First-principles data

compound; symmetry; case; method; result
cubic antiperovskite rubidium auride oxide; -; -; PBE0@PBE; theoretical band gap 2.12 eV
YScTa2O8; P2; -; PET-OMAD-S (machine-learned potential); K0 124 GPa
cooperite (platinous sulfide); -; at p = 12 GPa; GGA-PBEsol; "Voigt–Reuss–Hill shear modulus 23.78 GPa; Hill Young's modulus EH 68.62 GPa; stiffness matrix element C11 257.8 GPa; stiffness matrix element C12 105.9 GPa; stiffness matrix element C13 205.1 GPa"
PdZn; P4/mmm; on the lattice of NiZn; GGA-PBE; elastic-constant Debye temperature TD 435.7 K
cubic boron monoarsenide; F-43m; at p = 2.5 GPa; GGA-PBEsol; average electron effective mass 0.29 m₀
CaAl2Si2; P-3m1; at the lattice parameters of SrAl2Si2; LDA; DOS near EF (about ±0.2 eV) 0.129 states/eV per atom
Pt2Cu3; P-3m1; -; WC; volume 15.0 A^3/atom
HfSnO4; I41/amd; -; GGA-PBEsol; "crystal density 7.785 g/cm^3; mean nearest-neighbor separation 1.967 Å; unit cell dimension a 6.734 Å; length of lattice vector c 6.795 Å; mean Sn-site bond distance (CN = 4) 1.942 Å"
loellingite iron diarsenide; -; -; GW (G0W0@PBE); theoretical smallest valence-to-conduction band gap at the same k-point 0.610 eV
ScYGaN3; P3m1; -; SCAN; hole effective mass mh* harmonically averaged over directions 0.665 m₀
LiO3Br; R3m; -; r²SCAN; theoretical smallest valence-to-conduction band gap at the same k-point 4.184 eV
ScAlN2; P4/mmm; +3.6% uniaxial strain along [110], other dimensions held; GGA-PBEsol; average electron effective mass 0.24 m₀